## orthorhombic NiSn2Pb2 intermetallic (space group Immm)
DFT (PBEsol) results
remark: doubtful: the cell and its end members may not have kept one structure
E_mix (ref. NiSn4 and NiPb4, both I4/mmm): -0.076 meV/atom